adjacent substitutional niobium (on the tungsten site) and carbon (on the selenium site) in free-standing monolayer 2H-WSe2 by HSE06 (remark: such sites, shapes and spins missed their lab check) => separation between the C atom and its closest neighbour, W, for q = -2 2.02 Å, Bader (QTAIM) charge of the C atom, q = -2 -1.17 e